We ran r2SCAN+rVV10 on YInSnBr6 (space group P312) and found that its hole effective mass m$_{h}$* in the (001) plane is 0.98 m_e and its hole effective mass along c is 2.7 m_e. We ran r²SCAN on Ba$_{2}$Al$_{2}$Si$_{3}$ (space group C2/m) (remark: metallic, and in good metals electrons carry most of the heat) and found that its B/G ratio is 1.64, its v$_{l}$ is 4.87 km/s, its transverse wave speed c$_{T}$ is 2.83 km/s, its average acoustic velocity is 3.14 km/s, its Debye temperature (Θ$_{D}$) is 311 K and its κ$_{L}$,min is 0.65 W/(m K). When Ni2ZnIn (space group Fm-3m) is calculated with r²SCAN, the D(E$_{F}$) is 0.51 per eV per atom. When Ca$_{3}$Pd$_{4}$Sn$_{4}$ (space group Immm) is calculated with r²SCAN, the spectral extent of optical hyperbolicity is 0.00 eV and the average imaginary part of the interband relative permittivity (800–2500 nm) is 32. We ran r2SCAN shifted to the HSE06 gap on KLiTiN2 (space group C2/m) and found that its refractive index in the long-wavelength limit is 2.19, its optical permittivity ε$_{opt}$ is 4.81, its refractive index at 589 nm is 2.31, its long-wavelength Δn is 0.209, its Δn(589 nm) is 0.262 and its Abbe number V$_{d}$ is 13. When FrReF$_{6}$ (space group R$\bar{3}$m) is calculated with r²SCAN, the Fr-site V$_{zz}$ is 9.26 ×10²¹ V/m², the Fr quadrupolar asymmetry parameter η$_{Q}$ is 0.44, the Re-site V$_{zz}$ is -30.4 ×10²¹ V/m², the Re quadrupolar asymmetry parameter η$_{Q}$ is 0.96, the Re quadrupolar coupling magnitude is 1425 MHz and the highest nuclear quadrupole resonance frequency of rhenium is 380 MHz. When Ca$_{6}$As$_{3}$O$_{2}$ (space group I4/mmm) is calculated with r²SCAN, the volume-normalised absorption cross-section of a small spherical particle in water over 400–700 nm is 2.3 μm²/μm³ and the volume-normalised absorption cross-section of a small spherical particle in water over 700–1350 nm is 13 μm²/μm³. When Mg$_{2}$InTaO$_{6}$ (space group R3) is calculated with r²SCAN, the splitting of the top two valence bands is 0.00 eV.